Computed values

Calculations on perovskite-type BaTiO3 in which sodium replaces 1 of the barium atoms and tantalum replaces 1 of the titanium atoms in 8 formula units (one quasi-random cell, stress-free, space group Cm, pseudocubic axes a ≤ b ≤ c) with LDA (remark: not checked against measurements; the cell is polar, so this may be a frozen ferroelectric's response; includes local shifts around the defects) yield an ionic polarization from formal charges of 17.3 μC/cm². With r²SCAN, we obtain for an O atom (bonded to 3 In and 1 Zn; 3.59 Å from the defect) at an O vacancy holding one H (charge -1; as H on metal; the missing O was bonded to 1 In and 2 Zn; nearest metals Zn at 1.7 Å, Zn at 1.9 Å, In at 2.1 Å, Zn at 3.3 Å and Zn at 3.5 Å) in amorphous InZnO_x (In/Zn = 1/1) (remark: not checked against measurements; a learned potential made the glass; it may ionize in a larger cell; metals trap two of the electrons, and in HSE06 such forms are almost never as stable as charge +1; without the cell's charged background, about 0.2 eV higher per unit of positive charge; with the core hole its sign may differ) an initial-state O 1s binding-energy shift (relative to its element's mean in the defect-free film) of -0.13 eV and an initial-state O 1s binding-energy shift (relative to the same atom without the defect) of 0.03 eV.